CuPt-ordered InGaAs2 [R3m] was studied in r²SCAN+rVV10, where its Ga–As nearest-neighbor distance equals 2.44 angstrom and its In–As nearest-neighbor distance equals 2.58 angstrom.
Within r²SCAN+rVV10, AgAlP2Se6 [C2] is found to have a P–Se nearest-neighbor distance of 2.21 angstrom, an Al–Se nearest-neighbor distance of 2.57 angstrom and an Ag–Se nearest-neighbor distance of 2.85 angstrom.
Within r²SCAN, Mg2BN2Br [C2/c] is found to have a B–N nearest-neighbor distance of 1.34 angstrom, a Mg–N nearest-neighbor distance of 2.07 angstrom and a Mg–Br nearest-neighbor distance of 2.72 angstrom.
Ba2SrF6 [Immm] was studied in r²SCAN, where its Sr–F nearest-neighbor distance equals 2.52 angstrom and its Ba–F nearest-neighbor distance equals 2.66 angstrom.
double perovskite Ba2LuIrO6 was studied in r²SCAN, where its Ir–O nearest-neighbor distance equals 1.97 angstrom, its Lu–O nearest-neighbor distance equals 2.17 angstrom and its Ba–O nearest-neighbor distance equals 2.93 angstrom.
Within r²SCAN, La6MgSn2S14 [P3] is found to have a Sn–S nearest-neighbor distance of 2.35 angstrom, a Mg–S nearest-neighbor distance of 2.63 angstrom and a La–S nearest-neighbor distance of 2.85 angstrom.
TlBa2SbO6 [Fm-3m] was studied in r²SCAN, where its Sb–O nearest-neighbor distance equals 1.99 angstrom, its Tl–O nearest-neighbor distance equals 2.22 angstrom and its Ba–O nearest-neighbor distance equals 2.98 angstrom.
ZnBe2Te3 [Cc] was studied in r²SCAN, where its Be–Te nearest-neighbor distance equals 2.44 angstrom and its Zn–Te nearest-neighbor distance equals 2.62 angstrom.
Within r²SCAN, ordered Mg0.75Cd0.25S [P-43m] is found to have a Mg–S nearest-neighbor distance of 2.45 angstrom and a Cd–S nearest-neighbor distance of 2.54 angstrom.
Within r²SCAN+rVV10, 3R-Lu2CCl2 is found to have a Lu–C nearest-neighbor distance of 2.44 angstrom and a Lu–Cl nearest-neighbor distance of 2.69 angstrom.
BaSr2CoO5 [I4/mcm] was studied in r²SCAN+U, where its Co–O nearest-neighbor distance equals 1.79 angstrom, its Sr–O nearest-neighbor distance equals 2.48 angstrom and its Ba–O nearest-neighbor distance equals 2.83 angstrom.
SmCrO4 [I4122] was studied in r²SCAN+U, where its Cr–O nearest-neighbor distance equals 1.70 angstrom and its Sm–O nearest-neighbor distance equals 2.37 angstrom.
LaAs2 [Cc] was studied in r²SCAN, where its first-neighbor distance r(As–As) equals 2.45 angstrom and its La–As nearest-neighbor distance equals 3.06 angstrom.
ordered Ba0.5Sr0.5ZnOSe [P3m1] was studied in r²SCAN, where its Zn–O nearest-neighbor distance equals 1.89 angstrom, its Sr–O nearest-neighbor distance equals 2.45 angstrom, its Ba–O nearest-neighbor distance equals 2.51 angstrom and its Zn–Se nearest-neighbor distance equals 2.53 angstrom.
Within r²SCAN+rVV10, InGa2As3 [Cc] is found to have a Ga–As nearest-neighbor distance of 2.44 angstrom and an In–As nearest-neighbor distance of 2.60 angstrom.
YbPdIn [P-62m] was studied in r²SCAN, where its Pd–In nearest-neighbor distance equals 2.78 angstrom and its Yb–Pd nearest-neighbor distance equals 3.03 angstrom.